Calculated properties

Crystal & Symmetry & Method & Result \\
\hline
C$_{20}$H$_{20}$Br$_4$I$_2$N$_4$ & P$\bar{1}$ & r2SCAN+rVV10 & electron mass parallel to the b-axis 1.1 m_e; conduction-band effective mass along the bc-plane normal 4.7 m_e; effective mass m$_n$* for electrons 11° away from the c axis 36 m_e \\
Li$_8$Be$_5$B$_6$O$_{18}$ & P$\bar{1}$ & r²SCAN & density-of-states mass of conduction electrons 0.69 m_e; effective density of states at the conduction band edge at 300 K 1.4e+19 cm^-3; energy separation to the next conduction band 0.60 eV; valence-band hole effective mass 18 m_e; m$_h$* (DOS) 12 m_e; N$_v$ at 300 K 1e+21 cm^-3 \\
AuYGeTe$_3$ & P2$_1$/m & r2SCAN+rVV10 & electric field gradient V$_{zz}$ at Y 2.15 ×10²¹ V/m²; EFG asymmetry parameter η at the Y site 0.94; electric field gradient V$_{zz}$ at Ge -3.89 ×10²¹ V/m²; EFG asymmetry parameter η at the Ge site 0.02; absolute value of eQV_zz/h at the germanium nucleus 18.4 MHz; highest ν$_{NQR}$(Ge) 3.07 MHz \\
V$_2$TaRbO$_8$ & Pnma & r²SCAN & average Bader volume of Rb 27.2 Å3; average Bader volume of Ta 9.0 Å3; average Bader volume of V 7.7 Å3; average Bader volume of O 17.0 Å3 \\
europium aluminium borate & C2 & r²SCAN & B 2p orbital occupancy per atom 1.0; centroid of the occupied B 2p PDOS (E$_{VBM}$ = 0) -4.86 eV; O 2p orbital occupancy per atom 5.0; centroid of the occupied O 2p PDOS (E$_{VBM}$ = 0) -3.13 eV \\
Li3Dy2ErSe6 & C2/m & r²SCAN & electron mass parallel to the b-axis 0.40 m_e; electron effective mass along the a axis 0.41 m_e; electron effective mass perpendicular to the ab plane 0.54 m_e \\
Ga$_3$Co$_4$Zr & R$\bar{3}$m & r²SCAN & average volume per atom 12.8 A^3/atom \\
MgCaBa$_2$ & P4/mmm & r²SCAN & shortest Ba–Mg distance 3.75 Å; shortest Ba–Ca distance 4.25 Å \\